Simulation summary

formula & space group & case & functional & remark & result \\
\hline
α-Al2O3(0001), initially bare, with O replaced by 2 Cl at 2.9 per nm² & - & recoil ejection of AlCl from the surface, kick along the outward normal to the group fragment of 1 Al and 1 Cl as a whole, which has 2 Al-O and 2 Al-Cl bonds to the surface and whose Al lies 1.64 Å below the highest atom, 1.37 nm² cell at 0 K, one trajectory after a recoil of 9.496 eV & r2SCAN molecular dynamics & may be off, as the trajectory didn't conserve energy well & potential energy change at 9.61 fs 1.28 eV; potential energy change at 21.25 fs 2.41 eV; potential energy change at 34.69 fs 3.10 eV; potential energy change at 48.77 fs 4.27 eV; potential energy change at 64.82 fs 5.35 eV; potential energy change at 84.37 fs 5.15 eV \\
gaseous Ti(CH2)(CH3)Cp2 & - & - & ωB97X-D3(BJ) & - & μ 1.47 D \\
WCl5 adsorbed on Si-terminated tetragonal WSi2(112) precovered with 4.8 CH3 per nm² & - & 1.24 nm² cell & rev-vdW-DF2 & this method missed its lab check on clean surfaces; an adsorbed state may be short-lived; it binds differently on the clean surface & shift in adsorption energy vs. the clean surface (positive if weaker) 2.25 eV \\
clean rutile-type GeO2(110) & - & etch step *Ge + *OH + HCl(g) → *Ge-Cl + H2O(g) (HCl turning OH into H2O; once the site has reacted with 1 HCl), lateral cell size: 1.07 nm² & rev-vdW-DF2//r2SCAN+rVV10 & not checked against measurements; a better way to the gas may need less; sensitive to the slab's thickness & effective barrier (largest energy rise from an earlier to a later state along the pathway, including desorption) 2.01 eV \\
Ir atom dissolved interstitially in amorphous InGaZnO4 & - & charge state -1, ground-state site in each structural model, averaged over models & r2SCAN & this method missed its lab check; a learned potential made the glass; charge or spin leaves the guest in some cells & nearest-neighbor distance of Ir 2.02 Å \\
HfCl4·CH3C(O)OH adduct preceding gas-phase protolysis to Hf(CH3C(O)O)Cl3 and HCl & - & in the singlet electronic state & ωB97M-V//ωB97X-D3(BJ) & not checked against measurements & H(298 K) − ΣH(free reactants, 298 K) -90.4 kJ/mol \\
net deposition reaction TiCl4 (g) + 6 SiH2I2 (g) -> TiSi2 (s) + 4 SiClI3 (g) + 6 H2 (g) & - & - & optB88-vdW//rev-vdW-DF2 & this method missed its lab check, putting depositions too far uphill & electronic reaction energy ΔEr 0.23 eV; Gibbs reaction energy at 200 °C, all gases at 1 bar each -0.96 eV; Gibbs reaction energy at 300 °C, all gases at 1 bar each -1.17 eV; Gibbs reaction energy at 400 °C, all gases at 1 bar each -1.40 eV \\
monoclinic Ga2O3 & - & Tc substitutional on Ga, charge +2, spin 1, on the Ga site with 6 O at a mean 2.00 Å, about C1 symmetry, nucleus: O with 2 Ga at 1.87 to 2.02 Å and 1 Tc at 1.95 Å, 1.95 Å from the atom with the most spin & PBEsol on HSE06 geometries & - & isotropic hyperfine parameter a for ¹⁷O -3.41 MHz; anisotropic part b of the ¹⁷O hyperfine interaction (A∥ = a_iso + 2b) -7.24 MHz; ¹⁷O quadrupole coupling constant 4.30 MHz; site spin magnetisation (Voronoi-cell integration) 0.155 electrons \\
vapor-phase conversion of RhCl3 into Rh(C2H5)Cl3I via CH3CH2I oxidative addition & - & - & transition-state theory with Eckart tunneling on PBE0-D3(BJ)//ωB97X-D3(BJ) & the same calculation in ωB97M-V missed its lab check on rates; a ground state's spin is unsure; needs a change of spin, so may be far slower; another path, which needs no crossing of spins, may set the rate; may be far slower at low pressure; backside and radical paths weren't searched & log₁₀ k∞ at 100 °C (triplet PES, k∞ in cm³ molec⁻¹ s⁻¹) -15.8; log₁₀ k∞ at 200 °C (triplet PES, k∞ in cm³ molec⁻¹ s⁻¹) -15.5; log₁₀ k∞ at 300 °C (triplet PES, k∞ in cm³ molec⁻¹ s⁻¹) -15.2; log₁₀ k∞ at 400 °C (triplet PES, k∞ in cm³ molec⁻¹ s⁻¹) -15.0 \\
ZnS (wurtzite), Ca content 33.3% of cation sites & - & 0 GPa, Zn32Ca16S48 quasirandom supercell, single configuration & HSE06 & not checked against measurements & longitudinal acoustic velocity along c (open circuit) 4.77 km/s \\
MgO & Fm-3m & interstitial O, net spin 1 μB at charge +1 and 0 μB at charge 0 & HSE06 + one-dimensional multiphonon theory & from an extrapolated curve; other routes probably dominate; such values missed their lab check badly, and real capture can be far faster & direct multiphonon-emission cross section for valence-band hole capture at 300 K, q = 0 4e-18 cm²; direct multiphonon-emission cross section for valence-band hole capture at 150 K, q = 0 4.7e-18 cm²; direct multiphonon-emission cross section for valence-band hole capture at 450 K, q = 0 4.3e-18 cm²; direct multiphonon hole capture coefficient at 300 K for the defect in charge state 0 3.1e-11 cm³/s; Ea of the hole-capture cross-section σp(T) around 300 K (initial charge state q = 0) 0.00 eV \\
amorphous In-Zn oxide (In:Zn = 5:1) & - & In atom (bonded to 6 O; 3.17 Å from the defect) at interstitial H (charge +1; as a hydroxyl; nearest metals In at 2.4 Å, In at 2.6 Å, Zn at 2.8 Å, In at 2.8 Å and In at 2.8 Å) & LAK on r2SCAN geometries & such values missed their lab check, which had only other elements; a learned potential made the glass & ¹¹⁵In nuclear quadrupole coupling constant (C_Q) 279 MHz \\
amorphous In-Ga-Zn-O (In:Ga:Zn = 2:1:3) & - & O atom (neighbours In at 2.13 Å (which has 5 O), In at 2.16 Å (5 O), In at 2.23 Å (6 O), In at 2.27 Å (6 O); 2.84 Å from the defect) at an O vacancy (charge 0; the missing O was bonded to 1 In, 1 Ga and 1 Zn; nearest metals Ga at 1.7 Å, Zn at 1.7 Å, In at 2.2 Å, In at 3.0 Å and Zn at 3.3 Å), broadening of 1 eV, energy axis shifted so the ZnO peak matches experiment & r2SCAN with a full core hole & such values missed their lab check; a learned potential made the glass & oxygen K-edge photoabsorption onset (defined by σ reaching 0.25 Mb) 531.40 eV; intensity-weighted mean energy of the O K-edge absorption (528–548 eV) 538.16 eV; O K-edge NEXAFS peak position (1st of 2) 532.4 eV; hν at the 2nd of 2 O K-edge absorption maxima 538.9 eV \\
4H-SiC & P63mc & Al on Si's site next to interstitial F, on the hexagonal site of Si, net spin 1 μB at charge -1 and 0 μB at charge -2 & HSE06 & one charge is never the lowest (negative U); the pair isn't bound at some charges; from an extrapolated curve; such barriers missed their lab check, and real ones can be far lower & Marcus barrier height for electron trapping at the defect with charge -1 0.38 eV; classical barrier to hole trapping by the defect in charge state -2, from configuration-coordinate curves 0.12 eV; Marcus barrier for valence-band hole capture by the -2 charge state 0.01 eV \\
Ga7AlAs8 & No. 216 & Hf substitutional on Al, ordered phase of the alloy & r2SCAN with HSE06 band edges & such peaks were too low in GaN; this method missed its lab check on levels & PL band maximum ħω_max for radiative capture of a VBM hole in charge state 0 1.24 eV \\
the reaction CH3CH2OH* → CH3CH2O* + H* on Rh(111) precovered with 1.9 acac per nm² & - & 1.57 nm² cell, acac: acetylacetonate & harmonic transition-state theory on RPBE//rev-vdW-DF2 & the barrier may be too high, as the path starts above the reactants' lowest state & log10 of the site-normalized backward rate constant in s⁻¹ at unit coverages, 300 °C 6.6 \\
vacant O site near the junction of GeO2 with the (001) surface of Ge & - & 0.6 Å into the amorphous GeO2 from interface 1, total charge 0, reaction: among the atoms of Ge-Ge + HCl, a step that breaks Ge-Ge and O-H and forms Ge-Cl, Ge-O, Ge-H and Ge-O & r2SCAN & one path at one site in one model; a more direct path may be much lower; may include a change elsewhere in the stack; not checked against measurements & forward reaction barrier 0.42 eV; activation energy for the reverse reaction, Ea,r 2.13 eV \\
the 180° domain wall on (100) in polar orthorhombic (Pca21) Hf0.5Zr0.5O2 & - & with the tetragonal pattern kept and the polar layers shifted by half a cell, cations ordered in planes that alternate along a & PBEsol & not checked against measurements; the cell's two walls may interact; the functionals may have ended in unlike forms of the wall & σDW 403.6 mJ/m² \\
F/Cu(111) at a coverage of 9.1 atoms/nm² & - & recoil ejection of F from the surface, outermost F atom with 3 F-Cu bonds to the surface, recoil along the outward surface normal, 0.66 nm² cell, 0 K & PBEsol on r2SCAN geometries & the same calculation in r2SCAN missed its lab check on differences between elements' cohesive energies & neutral F removal energy at frozen geometry 4.03 eV \\
hydroxylated wurtzite ZnO(0001) (5.6 bridging OH nm⁻²) & - & reaction OH* + H2S → SH* + H2O (surface group's replacement), 1.08 nm² simulation cell & HSE06-D3(BJ)//r2SCAN+rVV10 & not checked against measurements; the polar slab has an unscreened field & adsorption energy prior to reaction, negative for binding -0.43 eV; reaction energy at the most stable site found, from separated reactants to separated products -0.84 eV \\
clean Cu2O(111) slab & - & surface Cu atom (bonded to O, and to N of the adsorbate; 0.3 Å below the adsorbate-free surface's top heavy atom) beside intact adsorbed SiMe3(NMe2), surface coverage 0.81 nm⁻² & r2SCAN ΔSCF on r2SCAN+rVV10 geometries & its lab check passed, but had no case like this; another termination may be more stable; the surface is metastable, as it has a lower form; less sure for a transition metal in a compound & Cu 2p3/2 chemical shift referenced to the substrate's own Cu 2p3/2 line 0.34 eV; Cu 2p3/2 CLS in the initial-state approximation, relative to the substrate peak -0.20 eV; relaxation contribution to the Cu 2p3/2 chemical shift with respect to the substrate peak 0.54 eV \\
monoclinic ZrO2 & No. 14 & pair made of an O vacancy and a Si substitutional on Zr, charge +1, spin 1/2, on the O site with 3 Zr at a mean 2.09 Å, about C1 symmetry, nucleus: Zr with 6 O at 2.03 to 2.29 Å, with the most spin & DD-PBE0 on HSE06 geometries & hardly checked against measurements for such a metal; this charge is never the stable one; the orbital term is left out, and may be large; the isotropic part lacks core polarization & axial hyperfine parameter b of ⁹¹Zr (defined by A∥ = a + 2b) -16.1 MHz \\
wurtzite AlN & No. 186 & pair made of an Y substitutional on Al and a Si substitutional on Al, charge state 0, C1 symmetry & PBEsol at r2SCAN's lattice & - & ⟨d(Si–N)⟩ over 3 N neighbors of the defect Si 1.793 Å \\
2D TaOClBr (NbOI2 prototype), Cl top / Br bottom & - & energy-minimized from a polar starting model & r2SCAN & the same calculation in r2SCAN+rVV10 missed its lab check; it has no polar well & polar displacement of the metal atoms along the metal–oxygen chains 0.000 Å \\